Computed values

| crystal | system | functional | remark | result |
|---|---|---|---|---|
| indium gallium oxide (amorphous, 1 In per 2 Ga) | O atom (bonded to 1 In and 2 Ga; 3.49 Å from the defect) at an O vacancy (charge 0; the missing O was bonded to 2 In and 2 Ga; nearest metals In at 1.8 Å, Ga at 2.1 Å, Ga at 2.1 Å, In at 2.6 Å and Ga at 3.3 Å) | LAK on r²SCAN geometries | such values missed their lab check; a learned potential made the glass | ¹⁷O quadrupolar coupling constant C_Q 4.30 MHz |
| gallium zinc oxide (amorphous, 5 Ga per 1 Zn) | O atom (bonded to 3 Ga; 3.08 Å from the defect) at an O vacancy holding two H (charge 0; as two H on metals; the missing O was bonded to 2 Ga and 1 Zn; nearest metals Ga at 1.7 Å, Ga at 1.9 Å, Zn at 2.0 Å, Ga at 3.0 Å and Ga at 3.2 Å) | HSE06 on r²SCAN geometries | such values missed their lab check; a learned potential made the glass | ¹⁷O quadrupolar coupling constant C_Q 6.67 MHz |
| indium zinc oxide (amorphous, 1 In per 1 Zn) | O atom (bonded to 2 In and 2 Zn at 1.97 to 2.24 Å), quenched structure 7, no defects | HSE06 on r²SCAN geometries | such values missed their lab check; a learned potential made the glass | ¹⁷O quadrupolar coupling constant C_Q -2.24 MHz |
| non-crystalline In–Ga–Zn oxide with [In]:[Ga]:[Zn] = 1:4:1 | O atom (bonded to 1 In, 1 Ga and 1 Zn at 1.91 to 2.10 Å), quenched structure 4, no defects | r2SCAN | such values missed their lab check; a learned potential made the glass | ¹⁷O quadrupolar coupling constant C_Q 5.04 MHz; η (EFG) 0.84 |
| indium gallium oxide (amorphous, 1 In per 5 Ga) | O atom (bonded to 3 Ga; 3.40 Å from the defect) at interstitial H (charge -1; as H on metal; nearest metals Ga at 1.7 Å, In at 1.8 Å, Ga at 2.3 Å, In at 2.8 Å and Ga at 3.6 Å) | HSE06 on r²SCAN geometries | such values missed their lab check; a learned potential made the glass; usually not the lowest form at this charge | ¹⁷O quadrupolar coupling constant C_Q 6.22 MHz |
| gallium zinc oxide (amorphous, 2 Ga per 1 Zn) | O atom (bonded to 2 Ga and 2 Zn; 3.24 Å from the defect) at interstitial H (charge -1; as a hydroxyl; nearest metals Ga at 2.4 Å, Zn at 2.5 Å, Zn at 2.7 Å, Ga at 3.2 Å and Ga at 3.2 Å) | r2SCAN | such values missed their lab check; a learned potential made the glass; metals trap two of the electrons | ¹⁷O quadrupolar coupling constant C_Q 2.04 MHz; η (EFG) 0.73 |
| indium gallium oxide (amorphous, 1 In per 1 Ga) | O atom (bonded to 3 Ga; 3.37 Å from the defect) at an O vacancy (charge +2; the missing O was bonded to 1 In and 2 Ga; nearest metals In at 2.4 Å, Ga at 2.9 Å, In at 3.3 Å, Ga at 3.4 Å and Ga at 3.5 Å) | HSE06 on r²SCAN geometries | such values missed their lab check; a learned potential made the glass; includes a lasting rearrangement of the glass | ¹⁷O quadrupolar coupling constant C_Q 5.56 MHz |
| non-crystalline In–Ga–Zn oxide with [In]:[Ga]:[Zn] = 3:2:1 | O atom (bonded to 1 In and 2 Ga; 3.91 Å from the defect) at interstitial H (charge -1; as a hydroxyl; nearest metals Ga at 2.4 Å, In at 2.7 Å, Ga at 2.8 Å, Ga at 3.0 Å and Ga at 3.0 Å) | r2SCAN | such values missed their lab check; a learned potential made the glass; metals trap two of the electrons, and in HSE06 such forms are almost never as stable as charge +1 | ¹⁷O quadrupolar coupling constant C_Q 2.47 MHz; η (EFG) 0.29 |
| amorphous In-Zn oxide (In:Zn = 2:1) | O atom (bonded to 2 In and 2 Zn; 2.74 Å from the defect) at an O vacancy with one H 4.4 Å away (charge -1; as H on metal; the missing O was bonded to 2 In and 2 Zn; the metals nearest to the vacant site are In at 1.8 Å, In at 2.0 Å, Zn at 2.2 Å, Zn at 3.2 Å and In at 3.5 Å) | r2SCAN | such values missed their lab check; a learned potential made the glass; the structure isn't a minimum in HSE06; it may ionize in a larger cell; metals trap two of the electrons, and in HSE06 such forms are almost never as stable as charge +1 | ¹⁷O quadrupolar coupling constant C_Q -1.74 MHz; η (EFG) 0.33 |
| amorphous In-Zn oxide (In:Zn = 5:1) | O atom (bonded to 4 In; 3.34 Å from the defect) at an O vacancy with one H 2.3 Å away (charge -1; as H on metal; the missing O was bonded to 1 In and 2 Zn; the metals nearest to the vacant site are Zn at 1.5 Å, Zn at 1.6 Å, In at 1.8 Å, In at 3.0 Å and In at 3.7 Å) | r2SCAN | such values missed their lab check; a learned potential made the glass; it may ionize in a larger cell; metals trap two of the electrons, and in HSE06 such forms are almost never as stable as charge +1 | ¹⁷O quadrupolar coupling constant C_Q 2.05 MHz; η (EFG) 0.56 |
| amorphous Ga-Zn oxide (Ga:Zn = 1:1) | O atom (bonded to 2 Ga and 1 Zn at 1.84 to 1.95 Å), defect-free, quenched sample 5 | HSE06 on r²SCAN geometries | such values missed their lab check; a learned potential made the glass | ¹⁷O quadrupolar coupling constant C_Q 6.67 MHz |
| non-crystalline In–Ga–Zn oxide with [In]:[Ga]:[Zn] = 5:1:6 | O atom (bonded to 1 In and 3 Zn; 2.84 Å from the defect) at an O vacancy holding two H (charge 0; as two H on metals; the missing O was bonded to 4 Zn; nearest metals Zn at 1.9 Å, Zn at 1.9 Å, Zn at 1.9 Å, Zn at 2.2 Å and Ga at 3.5 Å) | HSE06 on r²SCAN geometries | such values missed their lab check; a learned potential made the glass | ¹⁷O quadrupolar coupling constant C_Q 2.15 MHz |
| indium gallium oxide (amorphous, 2 In per 1 Ga) | O atom (bonded to 2 In and 1 Ga; to 3 In and 1 Ga without the defect; 2.74 Å from the defect) at interstitial H (charge -1; as H on metal; nearest metals In at 1.8 Å, In at 1.9 Å, In at 2.9 Å, In at 3.0 Å and Ga at 3.7 Å) | r2SCAN | such values missed their lab check; a learned potential made the glass; usually not the lowest form at this charge | ¹⁷O quadrupolar coupling constant C_Q 5.64 MHz; η (EFG) 0.55 |
| gallium zinc oxide (amorphous, 1 Ga per 5 Zn) | O atom (bonded to 1 Ga and 3 Zn; 3.64 Å from the defect) at interstitial H (charge +1; as a hydroxyl; nearest metals Zn at 2.5 Å, Zn at 2.5 Å, Zn at 2.6 Å, Zn at 2.8 Å and Zn at 2.9 Å) | LAK on r²SCAN geometries | such values missed their lab check; a learned potential made the glass; includes a lasting rearrangement of the glass; the sign means little, as η is near 1 | ¹⁷O quadrupolar coupling constant C_Q 3.16 MHz |
| non-crystalline In–Ga–Zn oxide with [In]:[Ga]:[Zn] = 4:1:1 | O atom (bonded to 4 In; 2.46 Å from the defect) at interstitial H (charge -1; as a hydroxyl; nearest metals Ga at 2.4 Å, In at 2.7 Å, In at 2.7 Å, In at 2.9 Å and In at 3.1 Å) | HSE06 on r²SCAN geometries | such values missed their lab check; a learned potential made the glass; metals trap two of the electrons, and in HSE06 such forms are almost never as stable as charge +1; includes a lasting rearrangement of the glass | ¹⁷O quadrupolar coupling constant C_Q 2.88 MHz |
| non-crystalline In–Ga–Zn oxide with [In]:[Ga]:[Zn] = 2:1:3 | O atom (bonded to 1 In and 3 Zn; 2.53 Å from the defect) at an O vacancy (charge 0; the missing O was bonded to 2 In and 2 Zn; nearest metals Zn at 1.4 Å, In at 1.8 Å, Zn at 1.9 Å, In at 2.5 Å and In at 3.5 Å) | HSE06 on r²SCAN geometries | such values missed their lab check; a learned potential made the glass | ¹⁷O quadrupolar coupling constant C_Q -1.29 MHz |
| non-crystalline InGaZnO4 | O atom (bonded to 1 In, 1 Ga and 2 Zn; 3.60 Å from the defect) at an O vacancy (charge +2; the missing O was bonded to 1 In, 1 Ga and 2 Zn; nearest metals Zn at 2.2 Å, Zn at 2.4 Å, Ga at 2.5 Å, In at 2.6 Å and Ga at 3.5 Å) | r2SCAN | such values missed their lab check; a learned potential made the glass; the sign means little, as η is near 1 | ¹⁷O quadrupolar coupling constant C_Q -0.79 MHz; η (EFG) 0.98 |
| amorphous In-Ga-Zn oxide (In:Ga:Zn = 1:2:1) | O atom (bonded to 2 In and 2 Zn at 1.96 to 2.10 Å), defect-free, quenched sample 6 | HSE06 on r²SCAN geometries | such values missed their lab check; a learned potential made the glass | ¹⁷O quadrupolar coupling constant C_Q -2.25 MHz |
| non-crystalline In–Ga–Zn oxide with [In]:[Ga]:[Zn] = 2:1:2 | O atom (bonded to 1 In, 1 Ga and 1 Zn; 3.31 Å from the defect) at interstitial H (charge +1; as a hydroxyl; nearest metals Ga at 2.5 Å, Ga at 2.5 Å, Zn at 2.6 Å, In at 2.7 Å and In at 2.7 Å) | HSE06 on r²SCAN geometries | such values missed their lab check; a learned potential made the glass; includes a lasting rearrangement of the glass | ¹⁷O quadrupolar coupling constant C_Q 5.39 MHz |
| amorphous In-Ga-Zn oxide (In:Ga:Zn = 3:1:2) | O atom (bonded to 2 In and 1 Ga; 2.38 Å from the defect) at interstitial H (charge -1; as H on metal; nearest metals Zn at 1.7 Å, In at 1.8 Å, In at 2.8 Å, In at 2.8 Å and Ga at 3.4 Å) | LAK on r²SCAN geometries | such values missed their lab check; a learned potential made the glass; usually not the lowest form at this charge | ¹⁷O quadrupolar coupling constant C_Q 5.05 MHz |
| amorphous Ga2O3 | O atom (bonded to 3 Ga; 1.97 Å from the defect) at an O vacancy with one H 3.0 Å away (charge -1; as H on metal; the missing O was bonded to 3 Ga; the metals nearest to the vacant site are Ga at 1.0 Å, Ga at 1.8 Å, Ga at 2.5 Å, Ga at 3.0 Å and Ga at 3.2 Å) | r2SCAN | such values missed their lab check; a learned potential made the glass; metals trap two of the electrons; includes a lasting rearrangement of the glass | ¹⁷O quadrupolar coupling constant C_Q 3.64 MHz; η (EFG) 0.42 |
| gallium zinc oxide (amorphous, 1 Ga per 2 Zn) | O atom (bonded to 1 Ga and 3 Zn; 3.76 Å from the defect) at interstitial H (charge -1; as a hydroxyl; nearest metals Zn at 2.2 Å, Zn at 2.4 Å, Zn at 2.4 Å, Zn at 2.5 Å and Zn at 2.6 Å) | HSE06 on r²SCAN geometries | such values missed their lab check; a learned potential made the glass; metals trap two of the electrons, and in HSE06 such forms are almost never as stable as charge +1; includes a lasting rearrangement of the glass | ¹⁷O quadrupolar coupling constant C_Q 2.69 MHz |
| indium zinc oxide (amorphous, 1 In per 2 Zn) | O atom (bonded to 4 Zn; 3.13 Å from the defect) at an O vacancy holding one H (charge +1; as H on metal; the missing O was bonded to 1 In and 3 Zn; nearest metals Zn at 1.7 Å, In at 1.9 Å, Zn at 2.2 Å, Zn at 2.7 Å and In at 3.3 Å) | LAK on r²SCAN geometries | such values missed their lab check; a learned potential made the glass; the sign means little, as η is near 1 | ¹⁷O quadrupolar coupling constant C_Q 2.38 MHz |
| non-crystalline In–Ga–Zn oxide with [In]:[Ga]:[Zn] = 1:1:4 | O atom (bonded to 1 Ga and 2 Zn; 3.63 Å from the defect) at an O vacancy holding one H (charge -1; as H on metal; the missing O was bonded to 1 Ga and 2 Zn; nearest metals Zn at 1.4 Å, Ga at 1.8 Å, Zn at 2.0 Å, Zn at 3.4 Å and In at 3.6 Å) | HSE06 on r²SCAN geometries | such values missed their lab check; a learned potential made the glass; it may ionize in a larger cell; metals trap two of the electrons, and in HSE06 such forms are almost never as stable as charge +1 | ¹⁷O quadrupolar coupling constant C_Q 4.23 MHz |
| non-crystalline In–Ga–Zn oxide with [In]:[Ga]:[Zn] = 1:1:2 | O atom (bonded to 1 Ga and 3 Zn; 3.35 Å from the defect) at interstitial H (charge +1; as a hydroxyl; nearest metals Zn at 2.4 Å, Zn at 2.6 Å, Ga at 2.6 Å, In at 2.8 Å and Ga at 2.8 Å) | HSE06 on r²SCAN geometries | such values missed their lab check; a learned potential made the glass | ¹⁷O quadrupolar coupling constant C_Q -3.07 MHz |
| non-crystalline In–Ga–Zn oxide with [In]:[Ga]:[Zn] = 2:3:1 | O atom (bonded to 1 In and 2 Ga at 1.81 to 2.06 Å), quenched structure 3, no defects | HSE06 on r²SCAN geometries | such values missed their lab check; a learned potential made the glass | ¹⁷O quadrupolar coupling constant C_Q 6.24 MHz |
| amorphous In2O3 | O atom (bonded to 3 In at 2.09 to 2.19 Å), defect-free, quenched sample 5 | r2SCAN | such values missed their lab check; a learned potential made the glass | ¹⁷O quadrupolar coupling constant C_Q 4.68 MHz; η (EFG) 0.15 |
| amorphous In-Ga-Zn oxide (In:Ga:Zn = 3:1:1) | O atom (bonded to 3 In; 3.88 Å from the defect) at an O vacancy (charge 0; the missing O was bonded to 2 In and 2 Zn; nearest metals Zn at 1.5 Å, In at 1.9 Å, In at 2.3 Å, Zn at 2.3 Å and Zn at 3.5 Å) | LAK on r²SCAN geometries | such values missed their lab check; a learned potential made the glass; it may ionize in a larger cell | ¹⁷O quadrupolar coupling constant C_Q 3.70 MHz |